Formula	Case	Theory	Remark	Thermodynamic threshold energy at 0 K [eV]
capture of a free electron by vapor-phase YCl3(AsH3) with dissociation to YCl3⁻ + AsH3	-	B2GP-PLYP-D3(BJ)//ωB97X-D3(BJ)	not checked against measurements	-0.64
the gas-phase dissociative electron attachment e⁻ + HfCl2Br2 → HfCl2Br + Br⁻	-	PBE0-D3(BJ)//ωB97X-D3(BJ)	not checked against measurements	1.25
the gas-phase dissociative electron attachment e⁻ + SnFBr3 → SnBr3 + F⁻	-	ωB97M-V//ωB97X-D3(BJ)	not checked against measurements	1.20
the gas-phase dissociative ionization e⁻ + Ir(CO)2(NO) → Ir(CO)2 + NO⁺ + 2 e⁻	-	CCSD(T)//ωB97X-D3(BJ)	not checked against measurements; some of this molecule's thresholds have a large triples correction	11.31
gas-phase dissociative electron attachment e⁻ + Si(vinyl)2 → Si(vinyl) + C2H3⁻	-	CCSD(T)//ωB97X-D3(BJ)	not checked against measurements	2.97
the gas-phase dissociative electron attachment e⁻ + (CF3)2CHOH → CF3CH(CF2)OH + F⁻	parent molecule: hexafluoroisopropanol	ωB97M-V//ωB97X-D3(BJ)	not checked against measurements	2.03
gas-phase EI fragmentation MnBr(CO)3 + e⁻ → [Mn(CO)3]⁺ + Br + 2e⁻	-	r2SCAN-D4//ωB97X-D3(BJ)	not checked against measurements	11.10
the gas-phase ion-pair formation e⁻ + GaCl(PH3) → Ga(PH3)⁺ + Cl⁻ + e⁻	-	PBE0-D3(BJ)//ωB97X-D3(BJ)	not checked against measurements	6.48
gas-phase ion-pair formation e⁻ + GeF4(PMe3) → GeF3(PMe3)⁺ (as loosely held pieces) + F⁻ + e⁻	-	r2SCAN-D4//ωB97X-D3(BJ)	not checked against measurements	7.29
the gas-phase dissociative ionization e⁻ + AuMe3(PMe3) → AuMe2(PMe3)⁺ + CH3 + 2 e⁻	-	B2GP-PLYP-D3(BJ)//ωB97X-D3(BJ)	not checked against measurements	8.18
formation of the RhCl2⁺/Br⁻ ion pair in electron collisions with free RhCl2Br molecules	-	r2SCAN-D4//ωB97X-D3(BJ)	not checked against measurements; a ground state's spin is unsure	8.25
gas-phase ion-pair formation e⁻ + AsH2Ph → AsHPh⁺ + H⁻ + e⁻	-	r2SCAN-D4//ωB97X-D3(BJ)	not checked against measurements	9.82
gas-phase reaction e + ZrO(OH) → OH⁺ + ZrO + 2e	-	B2GP-PLYP-D3(BJ)//ωB97X-D3(BJ)	not checked against measurements; a ground state's spin is unsure	18.10
the gas-phase dissociative electron attachment e⁻ + nBuNH2 → CH3CH2CH2CHNH2 + H⁻	parent molecule: butylamine	r2SCAN-D4//ωB97X-D3(BJ)	not checked against measurements	2.98
capture of a free electron by vapor-phase AuCl(CO) with dissociation to AuCl⁻ + CO	-	B2GP-PLYP-D3(BJ)//ωB97X-D3(BJ)	not checked against measurements	0.30
gas-phase electron-impact dissociative ionization ScCl3(NH3) + e⁻ → Cl⁺ + ScCl2(NH3) + 2e⁻	-	CCSD(T)//ωB97X-D3(BJ)	not checked against measurements	18.38
gas-phase dissociative electron attachment e⁻ + MeCHO → CH2CHO + H⁻	parent molecule: acetaldehyde	ωB97M-V//ωB97X-D3(BJ)	not checked against measurements	3.27
gas-phase reaction e + MgH(OH) → OH⁺ + MgH + 2e	-	B2GP-PLYP-D3(BJ)//ωB97X-D3(BJ)	not checked against measurements	17.66
the gas-phase dissociative ionization e⁻ + Ti(C5Me5)(OMe)3 → Ti(OMe)3 + C5Me5⁺ + 2 e⁻	-	B2GP-PLYP-D3(BJ)//ωB97X-D3(BJ)	not checked against measurements	10.00
gas-phase dissociative ionization e⁻ + SiMeBr3 → SiBr3 + CH3⁺ + 2 e⁻	-	ωB97M-V//ωB97X-D3(BJ)	not checked against measurements	13.64
gas-phase EI fragmentation IrO2Cl2 + e⁻ → [IrO2Cl]⁺ + Cl + 2e⁻	-	CCSD(T)//ωB97X-D3(BJ)	not checked against measurements; some of this molecule's thresholds have a large triples correction	11.52
dissociative electron attachment to gas-phase ZrH2Cl yielding ZrHCl⁻ + H	-	ωB97M-V//ωB97X-D3(BJ)	not checked against measurements; a structure keeps a stray imaginary mode	2.02
dissociative electron ionisation of an isolated RhBr(CO) molecule into RhBr⁺, neutral CO and 2 outgoing electrons	-	CCSD(T)//ωB97X-D3(BJ)	not checked against measurements	10.59
the gas-phase dissociative electron attachment e⁻ + Me2O → CH2OMe + H⁻	parent molecule: dimethyl ether	CCSD(T)//ωB97X-D3(BJ)	not checked against measurements	3.36